First-principles data

compound & space group & system & method & result \\
\hline
RbNaTe & P4/nmm & - & HSE06+D3 & theoretical band gap E_g 3.03 eV \\
Ag2CdSiTe4 & I-4 & temperature: 300 & Boltzmann equation in r²SCAN+rVV10 & Tr(κ_L)/3 at 300 K from DFT (r2SCAN) and the Boltzmann transport equation 0.77 W/m·K; κ_lat along the lowest-conductivity axis (T = 300 K, BTE, r²SCAN) 0.72 W/m·K; max/min LTC anisotropy at 300 K (DFT-r2SCAN + BTE) 1.10; mean ratio of phonon line width to phonon frequency at 300 K (DFT-BTE, r2SCAN) 5.28 %; coherence fraction κ_C/(κ_P + κ_C) at 300 K from r2SCAN BTE calculations 13.09 % \\
ordered HoTe0.2S0.8 (10-17) surface & R-3m & - & r²SCAN+rVV10 & surface energy per unit area 0.95 J/m2 \\
Nb2RuB2 & P4/mnc & - & PBEsol & B_0 289 GPa \\